Within ωB97X-D3(BJ), gaseous SiH3OO⁺ (triplet, cation of: silylperoxyl radical) (remark: the ion is at best metastable) is found to have a Hirshfeld partial charge on the SiH3 unit of 0.65 e, a least positive oxygen partial atomic charge (Hirshfeld) of 0.12 e, a maximum Hirshfeld partial charge among the O atoms of 0.23 e, a sum of Hirshfeld atomic spin populations over the SiH3 group of 0.08, a least positive Hirshfeld spin population of any oxygen atom of 0.77 and a most positive spin population of an individual oxygen atom from Hirshfeld analysis of 1.16.